Computed values

formula & space group & theory & N(E) within ~0.4 eV of E$_F$ [states/eV per atom] & ħω_p (directional average) [eV] & free-carrier plasma energy in the ab plane [eV] & Drude plasma energy ħω_p along the c axis [eV] & product of resistivity and electron mean free path, averaged over directions [10⁻¹⁶ Ω m²] & ab-plane ρ × λ [10⁻¹⁶ Ω m²] \\
\hline
LiCa & P4/mmm & GGA-PBE & 0.868 & 5.530 & 5.525 & 5.541 & 11.00 & 11.05 \\